HSE06-D3(BJ)//r2SCAN+rVV10 run on amorphous HfO2 film surface with an areal OH density of 6.7/nm², reaction O-H* + MoOCl4 → O-MoOCl3* + HCl, cell footprint 1.19 nm² (remark: not checked against measurements; one patch of a glass that a learned potential made) finished: ΔE_r for non-interacting reactants going to non-interacting products = -1.76 eV